Simulation summary

Mo2Si2O7 (space group P-31m) | r2SCANh | volume 12.7 Å³/atom
CeVO3 (space group P21/m) | r2SCAN+U (remark: the magnetic order is undecided) | net magnetic moment 0.09 μB/atom
SrMgO2 (space group Pnma) | DFT (r2SCAN) | formation energy -2.87 eV/atom
Mg4BeSi10O25 (space group Cmme), temperature: 300 | self-consistent phonons (a learned potential corrected by r2SCAN, on DFT's structure as the potential relaxed it when warm) | lowest static frequency in the superlattice at 300 K by SCPH in a potential corrected to r2SCAN 17 cm⁻¹ | static frequency of the softest mode that doubles the cell at 300 K by SCPH in a potential corrected to r2SCAN 17 cm⁻¹ | static frequency of the lowest optical mode at Γ at 300 K by SCPH in a potential corrected to r2SCAN 29 cm⁻¹ | anharmonicity σ, with zero-point motion, at 300 K by SCPH in a potential corrected to r2SCAN 0.20 | volume at 300 K by SCPH in a potential corrected to r2SCAN 14.09 Å³ per atom | vibrational free energy at 300 K by SCPH in a potential corrected to r2SCAN 78.9 meV per atom